rhombohedral platinum telluride PtTe (R-3m), (11-20) facet, 4.0 Å thick layer | DFT (LDA) | N(E) within ~0.2 eV of E_F 0.671 states/eV per atom